{"formula": "Ca3Sb2S4Te2", "sg": "R-3m", "xc": "HSE06+D3(BJ)", "remark": "without LO-TO splitting", "top optical phonon [cm-1]": 332}
{"formula": "La2Rh", "sg": "R-3m", "xc": "HSE06", "volume [Å³/atom]": 33}
{"formula": "Au3NbSe4", "sg": "P-43m", "xc": "PBEsol", "remark": "without LO-TO splitting", "top optical phonon [cm-1]": 266}
{"formula": "wurtzite-kesterite Ag2ZnSnS4", "case": "(001) plane strained biaxially by +1.5%", "xc": "PET-MAD-S 1.6 (machine-learned potential)", "remark": "without LO-TO splitting", "top optical phonon [cm-1]": 331}